First-principles data

Crystal  Symmetry  Theory  Shear modulus of elasticity [GPa]  Elastic modulus (E) [GPa]  Poisson's ratio  Mass density [g/cm³]  Modulus of hydrostatic compression [GPa]  Universal anisotropy factor AU  observed
W2Nb4Ta3  C2/m  r2SCAN meta-GGA  52.1  144  0.39  13.6  209  0.37  -
Ag4InF7  P-1  r2SCAN meta-GGA  13.2  36.0  0.37  6.52  33.3  5.9  -
Fe2Sr2As2N  C2/m  r2SCAN meta-GGA  38.8  96.6  0.25  5.40  62.6  0.54  -
Al2Ga8Zn  C2/m  r2SCAN meta-GGA  8.1  23.3  0.44  5.77  60.0  2.9  -
Ca2Au3Zn6  P-62m  r2SCAN meta-GGA  19.5  53.4  0.37  8.34  69.2  0.13  -
AuPt3Fe2  P4/mmm  r2SCAN meta-GGA  54.8  151  0.38  16.7  205  0.48  -
SrScZn2  P4/mmm  r2SCAN meta-GGA  28.0  70.3  0.26  4.74  48.1  1.0  -
MoY3B7  Cmcm  r2SCAN meta-GGA  151  350  0.16  5.52  172  0.13  -
GaZn2MgSr  Imm2  r2SCAN meta-GGA  24.6  63.1  0.28  4.74  48.6  0.70  -
Ru2NbTi  Fm-3m  r2SCAN meta-GGA  81.3  219  0.35  9.42  240  0.02  -
W2Cr  Cmcm  r2SCAN meta-GGA  146  377  0.29  16  301  0.07  -
zinc metal  P63/mmc  r2SCAN meta-GGA  39.8  100  0.26  7.40  49.6  3.7  Zn (hcp, P63/mmc): shear modulus = 36 GPa (commercial purity), Young's modulus = 105 GPa, density = 7.14 g/cm³ (293 K), bulk modulus = 59.8 GPa; Zn (phase not stated): Poisson's ratio = 0.25 (polycrystal, rolled or cast building zinc)